First-principles data

Within r2SCAN+SOC, InSe3 (P1) (remark: The undoped crystal's own electrons and holes change the coefficient by 10 μV/K or more up to 10¹⁹ per cm³ at 900 K, and the second set's often at heavier doping and lower temperature too. Those values, of which some even have their sign reversed, hang on the gap, and on giving electrons and holes the same relaxation time. r2SCAN usually makes a gap too narrow. HSE06 gives these bands a gap of 1.40 eV) is found to have an intrinsic Seebeck coefficient along the direction of highest electrical conductivity at 600 K of -468 μV K⁻¹, an intrinsic Seebeck coefficient along the direction of highest electrical conductivity at 900 K of -332 μV K⁻¹, a Seebeck coefficient S of the undoped material at 600 K along the axis of second-highest conductivity of -555 μV K⁻¹, a Seebeck coefficient S of the undoped material at 900 K along the axis of second-highest conductivity of -428 μV K⁻¹, a Seebeck coefficient α without doping (third most conductive axis, T = 600 K) of -354 μV K⁻¹ and a Seebeck coefficient α without doping (third most conductive axis, T = 900 K) of -149 μV K⁻¹.

N-type conduction in orthorhombic Ag$_2$MgGaF$_7$ (Imma) was studied in HSE06+SOC, where its Seebeck coefficient at 300 K and a carrier concentration of 1e+18 cm⁻³ equals -415 μV K⁻¹, its Seebeck coefficient at 300 K and a carrier concentration of 1e+19 cm⁻³ equals -224 μV K⁻¹ and its Seebeck coefficient at 300 K and a carrier concentration of 1e+20 cm⁻³ equals -74 μV K⁻¹.